DFT results

Q: What does r2SCAN ΔSCF on r2SCAN+rVV10 geometries give for a Si atom (in Cl5Si2; bonded to 2 Cl and Si, and to O of the surface) of the adsorbed product of the step O-H* + Si2Cl6 → O-Si(SiCl3)Cl2* + HCl (SiCl3 = trichlorosilyl) on hydroxylated anatase TiO2(001), with 4.7 terminal OH per nm² (coverage 0.78 per nm²) (remark: not checked against measurements; the real surface's full reconstruction is left out; the product may have lower forms)?
A: The Si 2p3/2 core-level shift (CLS) from the line of Si with bonds to 3 Cl and to Si in gas-phase Si2Cl6 is -1.43 eV, the ΔBE_initial-state(Si 2p3/2) vs. Si bonded to 3 Cl and Si in Si2Cl6(g) is -0.49 eV and the core-hole screening contribution to the Si 2p3/2 binding energy shift with respect to Si bound to 3 Cl and another Si in gaseous Si2Cl6 is -0.94 eV.